hybrid DFT (HSE06) run on Cu3N (space group Pm-3m), As substituting for Cu, 1 in 24 (remark: doubtful: it includes the strain energy of another functional's geometry) finished: substitution energy = 2.8 eV
DFT (PBEsol) run on Ag3Au3In2 (space group C2) finished: energy of mixing from Ag3In and Au3In in the I4/mmm structure = -33.20 meV/atom
DFT-LDA run on hexagonal close-packed Ru finished: density of states within about 0.4 eV of the Fermi level = 0.784 states/eV per atom
hybrid DFT (HSE06) run on Zr2Ge (space group I4/mmm), (100)-oriented surface, 5.8 Å thin film (remark: doubtful: it includes the strain energy of another functional's geometry) finished: surface energy = 1.9 J/m2
DFT (r2SCAN) run on NiAl2O4 (space group Fd-3m), Co substituting for Ni, 12.5% Co finished: lattice constant a = 8.075 Å, mean distance from the doped site to its 4 nearest neighbours = 1.963 Å, change in volume per atom = 0.360 %
DFT (PBEsol) run on Fe2Co2Ni (space group I4mm), (100) surface, 4.9 Å film finished: density of states within about 0.2 eV of the Fermi level = 1.223 states/eV per atom, spin polarisation near the Fermi level = -67.78 %, largest spin moment on one atom = 2.854 μB
PBEsol+DMFT run on L21 TiCo2Al, Cd substitutional on Al, on 1 of 8 sublattice sites finished: largest lasting moment of a d shell in the paramagnet = 0.346 μB, largest instantaneous moment of a d shell = 1.591 μB
DFT (PBEsol) run on AlB2, slab cut parallel to the (10-11) plane, t ≈ 10 Å, outermost Al atoms replaced with In finished: mean distance to the nearest neighbour = 1.911 Å, height between the outermost atoms = 10.23 Å, distance from a replaced site to the nearest atom of the rest of the film = 2.453 Å
DFT (r2SCAN) run on Sc4ZrRh5 (space group P4/mmm), (110) surface, 4.5 Å film finished: mean distance to the nearest neighbour = 2.651 Å, distance between the film's outermost nuclei = 2.389 Å, shortest distance between two atoms = 2.646 Å
DFT (r2SCAN) run on MgNiSi (space group P4/nmm) finished: calculated band gap = 0.0 eV
DFT (r2SCAN) run on Hg7BiO8 (space group P1), pair in the middle configuration (remark: doubtful: it includes the strain energy of another functional's geometry) finished: interaction energy of the pair (negative for attraction) = -0.716 eV
DFT (r2SCAN) run on PdNiCu (space group I4mm) finished: magnetic moment = 0.3 μB/atom
PET-OMAD-S (machine-learned potential) run on Ca4N2ClI (space group R-3m) finished: formation energy = -1.5 eV/atom
r²SCAN+SOC run on filled β-Mn-type Mo3Pd2N, (001)-oriented surface, 6.8 Å thin film finished: density of states within about 0.2 eV of the Fermi level = 0.701 states/eV per atom
DFT (PBEsol) run on V3W (space group Fm-3m), (110)-oriented surface, 10.6 Å thin film finished: work function = 4.9 eV
WC run on Zr3CrO (space group Cmcm) finished: calculated band gap = 0.0 eV
hybrid DFT (HSE06) run on Ir4P5N3 (space group P1) finished: volume = 13 Å³/atom
DFT (PBEsol) run on L12 TiPd3 (space group Pm-3m), Ag substituting for Pd, 1 in 24 (remark: doubtful) finished: density of states within about 0.4 eV of the Fermi level = 1.088 states/eV per atom
WC run on Au5Ag2In6Sb2 (space group P1), Sn substitutional on In (site 4 of 6), on 1 of 12 sublattice sites finished: density of states within about 0.4 eV of the Fermi level = 0.326 states/eV per atom
rSCAN run on Ba6Au3AsP2 (space group Immm) (remark: doubtful: it includes the strain energy of another functional's geometry) finished: energy of mixing from Ba2AuP and Ba2AuAs in the Fm-3m structure = -0.108 meV/atom
DFT (r2SCAN) run on RuNiGeSi (space group P21), (001)-oriented surface, 13.9 Å thin film finished: density of states within about 0.2 eV of the Fermi level = 0.336 states/eV per atom
DFT (r2SCAN) run on Ba2ZnSn (space group Fm-3m), (110) surface, 8.7 Å film finished: work function = 2.8 eV
DFT (PBEsol) run on CdO (space group Fm-3m) finished: density of states within about 0.4 eV of the Fermi level = 0.270 states/eV per atom
HISS run on SrNi2Ge (space group R-3m), (11-20)-oriented surface, 6.1 Å thin film finished: calculated band gap = 0.0 eV
DFT (r2SCAN) run on V4Fe5Ga (space group P4/mmm), (101)-oriented surface, 8.4 Å thin film (remark: doubtful) finished: mean distance to the nearest neighbour = 2.491 Å, distance between the film's outermost nuclei = 8.060 Å, shortest distance between two atoms = 2.381 Å
DFT (r2SCAN) run on orthorhombic LaTiO3 (space group Pnma), Se substituting for O (4-fold site), 1 in 24 finished: density of states within about 0.4 eV of the Fermi level = 0.475 states/eV per atom
DFT (r2SCAN) run on YScSb2 (space group Pmmn), (100)-oriented surface, 8.4 Å thin film finished: surface energy = 1.1 J/m2
vdW-DF run on NbIr, slab cut parallel to the (001) plane, film thickness ~10 Å finished: density of states within about 0.2 eV of the Fermi level = 0.791 states/eV per atom
DFT (PBEsol) run on Sr2Cu4Ga3Sn (space group P-4m2), Pd substituting for Cu (site 3 of 3), 6.25% Pd finished: density of states within about 0.4 eV of the Fermi level = 0.459 states/eV per atom
MACE-MPA-0+D3(BJ) (machine-learned potential) run on Ru3Sn7 (space group Im-3m), Zn substitutional on Sn (7-fold site), on 1 of 28 sublattice sites finished: substitution energy = 0.9 eV
MACE-MPA-0 (machine-learned potential) run on Ti5CrRh4 (space group P4/mmm) finished: volume = 15 Å³/atom
DFT (PBEsol) run on MoCoGa (space group I4mm), neutral missing Co atom, 27-atom supercell finished: density of states within about 0.4 eV of the Fermi level = 0.651 states/eV per atom, spin polarisation near the Fermi level = 2.78 %, largest spin moment on one atom = 0.312 μB